DFT results

a-Si:H with 10 at.% H (H12Si108 model), reaction Si-H + CH3OH → Si-OCH3 + H2 of one molecule with one Si-H bond, at one 1.49 Å bond picked as typical, with the attacked Si bonded to 1 H and 3 Si, and the leaving H to 1 Si
functional: transition-state theory on r²SCAN+rVV10
remark: not checked against measurements; a learned potential made the glass; no tunnelling or back reaction
base-10 logarithm of the ZPE-inclusive rate prefactor in s⁻¹ at 25 °C: 13.9
log₁₀ k (k in s⁻¹, from the reactant complex, 400 °C): -4.1
base-10 logarithm of the ZPE-inclusive rate prefactor in s⁻¹ at 400 °C: 12.7
log₁₀ k (k in s⁻¹, from the reactant complex, 900 °C): 2.7
base-10 logarithm of the ZPE-inclusive rate prefactor in s⁻¹ at 900 °C: 12.3

GeSe2 in the amorphous state, reaction Ge-Se + NH3 → Ge-NH2 + H-Se of one molecule with one Ge-Se bond, at one 2.4 Å bond picked as typical, with the attacked Ge bonded to 4 Se, and the leaving Se to 2 Ge at an angle of 101° to the bond
functional: transition-state theory on r²SCAN+rVV10
remark: not checked against measurements; a learned potential made the glass; the highest of 2 saddles; a higher saddle may lie on the way; no tunnelling or back reaction
base-10 logarithm of the ZPE-inclusive rate prefactor in s⁻¹ at 25 °C: 14.9
log₁₀ k (k in s⁻¹, from the reactant complex, 400 °C): 5.7
log10 per-bond rate (s⁻¹, equilibrated with 1 bar of gas, 400 °C): -5.2
base-10 logarithm of the ZPE-inclusive rate prefactor in s⁻¹ at 400 °C: 13.7
log₁₀ k (k in s⁻¹, from the reactant complex, 900 °C): 8.8
log10 per-bond rate (s⁻¹, equilibrated with 1 bar of gas, 900 °C): -0.4

low-k organosilicate glass (SiCOH) with a 1:3 CH3:Si ratio (Si30C10O55H30 supercell), reaction Si-O + CH3OH → Si-OCH3 + H-O of one molecule with one Si-O bond, at one 1.63 Å bond picked for a low product, with the attacked Si bonded to 3 O and 1 C, and the leaving O to 2 Si at an angle of 151° to the bond
functional: transition-state theory on r²SCAN+rVV10
remark: not checked against measurements; the glass is a bond-switching model; no tunnelling or back reaction
base-10 logarithm of the ZPE-inclusive rate prefactor in s⁻¹ at 900 °C: 13.5

GeSe in the amorphous state, reaction Ge-Ge + H2S → Ge-SH + H-Ge of one molecule with one Ge-Ge bond, at one 2.5 Å bond picked for a low product and as typical, with the attacked Ge bonded to 3 Se and 1 Ge, and the leaving Ge to 4 Ge at angles of 82°, 107° and 112° to the bond
functional: transition-state theory on r²SCAN+rVV10
remark: not checked against measurements; a learned potential made the glass; no tunnelling or back reaction
base-10 logarithm of the ZPE-inclusive rate prefactor in s⁻¹ at 900 °C: 12.9

LaAlO3 in the amorphous state, reaction Al-O + NH3 → Al-NH2 + H-O of one molecule with one Al-O bond, at one 1.76 Å bond picked as typical, with the attacked Al bonded to 4 O, and the leaving O to 2 Al and 1 La at angles of 120° and 134° to the bond
functional: transition-state theory on r²SCAN+rVV10
remark: not checked against measurements; a learned potential made the glass; other bonds change too; the attacked bond doesn't fully break; no tunnelling or back reaction
base-10 logarithm of the ZPE-inclusive rate prefactor in s⁻¹ at 25 °C: 15.3
base-10 logarithm of the ZPE-inclusive rate prefactor in s⁻¹ at 400 °C: 14.1
base-10 logarithm of the ZPE-inclusive rate prefactor in s⁻¹ at 900 °C: 13.8

borophosphosilicate glass with a 3:2:14 molar ratio of boron to phosphorus to silicon (model composition Si28B6P4O75), reaction Si-O + HCl → Si-Cl + H-O of one molecule with one Si-O bond, at one 1.61 Å bond picked for a low transition state, with the attacked Si bonded to 4 O, and the leaving O to 2 Si at an angle of 140° to the bond
functional: transition-state theory on r²SCAN+rVV10
remark: not checked against measurements; the glass is a bond-switching model; the highest of 2 saddles; the attacked bond doesn't fully break; no tunnelling or back reaction
base-10 logarithm of the ZPE-inclusive rate prefactor in s⁻¹ at 25 °C: 11.6
log₁₀ k (k in s⁻¹, from the reactant complex, 400 °C): 4.8
log10 per-bond rate (s⁻¹, equilibrated with 1 bar of gas, 400 °C): -2.9
base-10 logarithm of the ZPE-inclusive rate prefactor in s⁻¹ at 400 °C: 12.2
log₁₀ k (k in s⁻¹, from the reactant complex, 900 °C): 8.1
log10 per-bond rate (s⁻¹, equilibrated with 1 bar of gas, 900 °C): 0.6

Si40O40N18C10H14 model of amorphous SiOCN with 11 at.% hydrogen, reaction Si-O + HBr → Si-Br + H-O of one molecule with one Si-O bond, at one 1.63 Å bond picked for a low transition state, with the attacked Si bonded to 4 O, and the leaving O to 2 Si at an angle of 156° to the bond
functional: transition-state theory on r²SCAN+rVV10
remark: not checked against measurements; the glass is a bond-switching model; no tunnelling or back reaction
base-10 logarithm of the ZPE-inclusive rate prefactor in s⁻¹ at 900 °C: 11.2

Si4O5N2 in the amorphous state, reaction Si-N + HCl → Si-Cl + H-N of one molecule with one Si-N bond, at one 1.84 Å bond picked for a low product, with the attacked Si bonded to 3 O and 1 N, and the leaving N to 3 Si at angles of 110° and 142° to the bond
functional: transition-state theory on r²SCAN+rVV10
remark: not checked against measurements; a learned potential made the glass; no tunnelling or back reaction
base-10 logarithm of the ZPE-inclusive rate prefactor in s⁻¹ at 25 °C: 13.4
log₁₀ k (k in s⁻¹, from the reactant complex, 400 °C): 12.6
log10 per-bond rate (s⁻¹, equilibrated with 1 bar of gas, 400 °C): -7.7
base-10 logarithm of the ZPE-inclusive rate prefactor in s⁻¹ at 400 °C: 13.3
log₁₀ k (k in s⁻¹, from the reactant complex, 900 °C): 12.9
log10 per-bond rate (s⁻¹, equilibrated with 1 bar of gas, 900 °C): -2.0

HfSiO4 in the amorphous state, reaction Hf-O + H2S → Hf-SH + H-O of one molecule with one Hf-O bond, at one 2.06 Å bond picked as typical, with the attacked Hf bonded to 6 O, and the leaving O to 3 Hf at angles of 111° and 115° to the bond
functional: transition-state theory on r²SCAN+rVV10
remark: not checked against measurements; a learned potential made the glass; other bonds change too; the attacked bond doesn't fully break; no tunnelling or back reaction
base-10 logarithm of the ZPE-inclusive rate prefactor in s⁻¹ at 25 °C: 14.5
base-10 logarithm of the ZPE-inclusive rate prefactor in s⁻¹ at 400 °C: 13.7
base-10 logarithm of the ZPE-inclusive rate prefactor in s⁻¹ at 900 °C: 13.5

non-crystalline SiO2 with 1 mol of OH per 6 mol of Si (simulation cell Si36O75H6), reaction Si-OH + CH3OH → Si-OCH3 + H2O of one molecule with one Si-OH bond, at one 1.61 Å bond picked as typical, with the attacked Si bonded to 4 O, and the leaving O to 1 H and 1 Si at an angle of 127° to the bond
functional: transition-state theory on r²SCAN+rVV10
remark: not checked against measurements; the glass is a bond-switching model; the highest of 2 saddles; a higher saddle may lie on the way; no tunnelling or back reaction
base-10 logarithm of the ZPE-inclusive rate prefactor in s⁻¹ at 900 °C: 11.4

porous organosilicate glass (SiCOH) with a CH3:Si ratio of 2:3 (Si27C18O45H54 model), reaction Si-CH3 + H2S → Si-SH + CH4 of one molecule with one Si-CH3 bond, at one 1.84 Å bond picked for a low transition state, with the attacked Si bonded to 3 O and 1 C, and the leaving C to 3 H and 1 Si at angles of 111°, 111° and 111° to the bond
functional: transition-state theory on r²SCAN+rVV10
remark: not checked against measurements; the glass is a bond-switching model; no tunnelling or back reaction
base-10 logarithm of the ZPE-inclusive rate prefactor in s⁻¹ at 900 °C: 11.5

organosilicate glass (SiCOH) with one methyl group to each Si (modelled as Si22C22O33H66), reaction Si-CH3 + HBr → Si-Br + CH4 of one molecule with one Si-CH3 bond, at one 1.84 Å bond picked as typical, with the attacked Si bonded to O at 1.63, O at 1.63, O at 1.63 and C at 1.84 Å, and the leaving C to 3 H and 1 Si at angles of 111°, 111° and 111° to the bond
functional: transition-state theory on r²SCAN+rVV10
remark: not checked against measurements; the glass is a bond-switching model; no tunnelling or back reaction
base-10 logarithm of the ZPE-inclusive rate prefactor in s⁻¹ at 25 °C: 12.3
log₁₀ k (k in s⁻¹, from the reactant complex, 400 °C): -0.1
log10 per-bond rate (s⁻¹, equilibrated with 1 bar of gas, 400 °C): -6.8
base-10 logarithm of the ZPE-inclusive rate prefactor in s⁻¹ at 400 °C: 12.8
log₁₀ k (k in s⁻¹, from the reactant complex, 900 °C): 5.6
log10 per-bond rate (s⁻¹, equilibrated with 1 bar of gas, 900 °C): -1.3